{"formula": "[NbO(NO3)(OH)2(H2O)2]⁰(aq)", "case": "distorted octahedral, singlet, ligand bound by 1 O; ligand, in any protonation state: nitrate", "xc": "ωB97M-V/SMD//B3LYP-D4 with no outer waters", "Nb charge in Knizia's intrinsic atomic orbital scheme [e]": 1.83, "total IAO charge on coordinated NO3 [e]": -0.76, "IAO charge per coordinated OH group (avg.) [e]": -0.38, "mean IAO charge of the aqua ligands [e]": 0.16, "IAO-derived charge on the oxo (=O) ligand [e]": -0.64, "intrinsic atomic orbital (IAO) charge of the most positive hydrogen [e]": 0.445}
{"formula": "[NbO(O2)2(H2O)2]− in water", "case": "roughly pentagonal bipyramidal, singlet, ligand bound by 4 O; ligand, in any protonation state: peroxide", "xc": "ωB97M-V/SMD//B3LYP-D4 with no outer waters", "Nb charge in Knizia's intrinsic atomic orbital scheme [e]": 1.68, "average IAO charge per O2 ligand [e]": -1.09, "mean IAO charge of the aqua ligands [e]": 0.14, "IAO-derived charge on the oxo (=O) ligand [e]": -0.79, "intrinsic atomic orbital (IAO) charge of the most positive hydrogen [e]": 0.447}